Formula, Symmetry, Case, Theory, ⟨d⟩ from the Sn site to its 6 NNs [Å]
Sn4AtI7, "Cm, No. 8", -, r2SCAN+rVV10, 3.193
Li2SnF6 (lithium hexafluorostannate), "R3, No. 146", using the Li2PbF6 cell parameters, PBEsol, 1.995
SnSc4AsTe2, "P2/m, No. 10", -, r2SCAN, 2.846
SnTi2Se6, "C2/m, No. 12", -, r2SCAN+rVV10, 2.688